{"formula": "cubic Ag7Cd", "sg": "Fm-3m", "xc": "SCAN+rVV10", "density of states N(E) averaged over approximately E_F ± 0.2 eV [states/eV per atom]": 0.272}
{"formula": "tetragonal TaW4Co4", "sg": "I4/mmm", "case": "with the lattice vectors of TaW4Mo4", "xc": "DFT-PBEsol", "density of states N(E) averaged over approximately E_F ± 0.2 eV [states/eV per atom]": 1.207, "spin polarisation in the vicinity of the Fermi level [%]": -1.30, "Voigt–Reuss–Hill shear modulus [GPa]": 49.34, "E_Hill [GPa]": 130.3, "C11 [GPa]": 163.8, "C12 [GPa]": 97.25}
{"formula": "Pt4In3Sn", "sg": "I4/mmm", "xc": "DFT-HSE06", "density of states N(E) averaged over approximately E_F ± 0.2 eV [states/eV per atom]": 0.249}
{"formula": "tetragonal PdZnIn4", "sg": "P4/mmm", "xc": "DFT-HSE06", "density of states N(E) averaged over approximately E_F ± 0.2 eV [states/eV per atom]": 0.289}
{"formula": "trigonal PdNi2", "sg": "P-3m1", "case": "+1.5% biaxial strain parallel to (0001)", "xc": "rSCAN", "remark": "doubtful: the run may have ended in a false, metastable or unconverged electronic or spin state", "density of states N(E) averaged over approximately E_F ± 0.2 eV [states/eV per atom]": 0.991, "⟨v_F⟩ [10⁵ m/s]": 3.103, "largest on-site spin moment [μ_B]": 0.001}
{"formula": "tetragonal Hf3Ga2", "sg": "P4/mbm", "case": "(001) biaxial strain, ε_∥ = +3%, ε_⊥ = 0", "xc": "mBEEF", "density of states N(E) averaged over approximately E_F ± 0.2 eV [states/eV per atom]": 1.058, "strain energy [meV/atom]": 32.94, "half-trace of the in-plane stress tensor (compression negative) [GPa]": 8.326}
{"formula": "tetragonal Ta5Cr4", "sg": "I4/mmm", "case": "-2% biaxial strain parallel to (110)", "xc": "DFT-PBEsol", "density of states N(E) averaged over approximately E_F ± 0.2 eV [states/eV per atom]": 0.820, "strain energy [meV/atom]": 12.19, "half-trace of the in-plane stress tensor (compression negative) [GPa]": -6.745}
{"formula": "tetragonal TaAsS", "sg": "P4/nmm", "xc": "rMS-RPBEl", "density of states N(E) averaged over approximately E_F ± 0.2 eV [states/eV per atom]": 0.669}
{"formula": "monoclinic Ge4Se5S", "sg": "C2/m", "xc": "r²SCAN-L", "density of states N(E) averaged over approximately E_F ± 0.2 eV [states/eV per atom]": 0.307}
{"formula": "ZrPt3", "sg": "I4/mmm", "xc": "GW (G0W0@PBEsol)", "density of states N(E) averaged over approximately E_F ± 0.2 eV [states/eV per atom]": 0.422, "⟨v_F⟩ [10⁵ m/s]": 4.334}
{"formula": "orthorhombic SrPdF5", "sg": "Immm", "xc": "DFT-r2SCAN", "density of states N(E) averaged over approximately E_F ± 0.2 eV [states/eV per atom]": 0.082}
{"formula": "SrIr2Si2", "sg": "I4/mmm", "case": "-1.5% uniaxial strain along [100]", "xc": "r²SCAN+rVV10", "density of states N(E) averaged over approximately E_F ± 0.2 eV [states/eV per atom]": 0.248}
{"formula": "trigonal Ga2AlNAs2", "sg": "P-3m1", "xc": "PBEsol+D3(BJ)", "density of states N(E) averaged over approximately E_F ± 0.2 eV [states/eV per atom]": 0.329}
{"formula": "Ag2Si3", "sg": "P63/mmc", "case": "on the lattice of Ag2Ge3", "xc": "DFT (LDA)", "density of states N(E) averaged over approximately E_F ± 0.2 eV [states/eV per atom]": 0.392}
{"formula": "rhombohedral SrMgCu4Sn2", "sg": "R-3m", "xc": "DFT-PBEsol", "density of states N(E) averaged over approximately E_F ± 0.2 eV [states/eV per atom]": 0.304}
{"formula": "tetragonal Co5Ir", "sg": "P4/mmm", "case": "-1.5% biaxial strain parallel to (001)", "xc": "OFR2", "density of states N(E) averaged over approximately E_F ± 0.2 eV [states/eV per atom]": 1.214, "spin polarisation in the vicinity of the Fermi level [%]": -46.90, "largest on-site spin moment [μ_B]": 1.735}
{"formula": "hexagonal Ti2AlRuN4", "sg": "P-6m2", "xc": "DFT-HSE06", "density of states N(E) averaged over approximately E_F ± 0.2 eV [states/eV per atom]": 0.288}
{"formula": "trigonal Sc2Ti3N4", "sg": "P-3m1", "case": "with the lattice vectors of Sc2Zr3N4", "xc": "DFT (LDA)", "remark": "doubtful", "density of states N(E) averaged over approximately E_F ± 0.2 eV [states/eV per atom]": 0.531}
{"formula": "cubic Ba2DyBiO6", "sg": "Fm-3m", "case": "pressure: 6 GPa", "xc": "DFT-PBEsol", "remark": "doubtful: the average over energy may be far from the value at the Fermi level itself, and can even change the other way", "density of states N(E) averaged over approximately E_F ± 0.2 eV [states/eV per atom]": 0.353}
{"formula": "IrPd2", "sg": "I4/mmm", "case": "on the lattice of CoPd2", "xc": "mBEEF", "density of states N(E) averaged over approximately E_F ± 0.2 eV [states/eV per atom]": 1.498, "⟨v_F⟩ [10⁵ m/s]": 3.664}
{"formula": "tetragonal Mg5Zr3", "sg": "I4/mmm", "case": "-1.5% biaxial strain parallel to (001)", "xc": "DFT-HSE06", "density of states N(E) averaged over approximately E_F ± 0.2 eV [states/eV per atom]": 0.771, "strain energy [meV/atom]": 3.270, "half-trace of the in-plane stress tensor (compression negative) [GPa]": -1.631}
{"formula": "orthorhombic Fe5SbAs3", "sg": "Imm2", "case": "shear strain of +2.25% between the [001] and [100] directions", "xc": "DFT-HSE06", "density of states N(E) averaged over approximately E_F ± 0.2 eV [states/eV per atom]": 0.276, "spin polarisation in the vicinity of the Fermi level [%]": 0.92, "largest on-site spin moment [μ_B]": 2.896}
{"formula": "ScV2Si4", "sg": "I4/mmm", "case": "at 8 GPa", "xc": "DFT-PBEsol", "density of states N(E) averaged over approximately E_F ± 0.2 eV [states/eV per atom]": 0.614}
{"formula": "Cu7Sn3", "sg": "C2/m", "case": "+1.5% uniaxial strain along [001]", "xc": "DFT-HSE06", "density of states N(E) averaged over approximately E_F ± 0.2 eV [states/eV per atom]": 0.237}